When a surface Co atom (bonded to 9 Co, and to Ti of the adsorbate; 0.1 Å below the adsorbate-free surface's top heavy atom; one of 2 alike) beside the adsorbed product of the step TiCl3* → TiCl2* + Cl* (earlier: TiCl4 dissociates at its bond to Cl) on bare Co(0001) surface (1.19 nm⁻² coverage) is calculated with RPBE ΔSCF on r2SCAN+rVV10 geometries (remark: its lab check passed, but had no case like this; its calibration, in a metal, may not carry over; the product may have lower forms; about the mean of a spin-split line), the Co 2p3/2 core-level binding energy relative to EF (calibrated against one experimental peak) is 778.37 eV.